Simulation summary

Zr2TiC in P-6m2; SevenNet-0 (machine-learned potential); lowest optical-branch frequency at the BZ center (negative for an imaginary mode): 27.25 cm⁻¹